Simulation summary

| Compound | Space group | Functional | Result |
|---|---|---|---|
| VCo₂B₄ | Immm | DFT (r2SCAN) | elastic constant (C11) 582 GPa; elastic constant (C12) 184 GPa; elastic constant (C13) 165 GPa; elastic constant (C22) 508 GPa; elastic constant (C23) 176 GPa; elastic constant (C33) 668 GPa |
| Nb₃VMo₈ | Immm | DFT (r2SCAN) | interband ε2 (0.5 eV) 49; interband ε2 (0.75 eV) 48; interband ε2 (1 eV) 44; interband ε2 (1.25 eV) 39; interband ε2 (1.5 eV) 32; interband ε2 (2 eV) 27 |